Computed values

Task: estimate the DFT-r2SCAN result for ordered W₀.₂₅Mo₀.₇₅ (space group Cmcm, No. 63).
Answer: colour parameter L* 81, colour parameter a* 1, CIE 1976 b* coordinate -1 and chroma (C*ab) 1

Task: estimate the DFT-r2SCAN result for ordered Mg₀.₅Zn₀.₅In (space group R3̄m, No. 166).
Answer: colour parameter L* 94, colour parameter a* 0.00, CIE 1976 b* coordinate -1 and chroma (C*ab) 1

Task: estimate the DFT-r2SCAN result for Gd2RuAl3 (space group P63/mmc).
Answer: colour parameter L* 79, colour parameter a* -2, CIE 1976 b* coordinate 4 and chroma (C*ab) 5

Task: estimate the DFT-r2SCAN result for LaPtCuIn₂ (space group P4/nmm, No. 129).
Answer: colour parameter L* 79, colour parameter a* -4, CIE 1976 b* coordinate 17 and chroma (C*ab) 18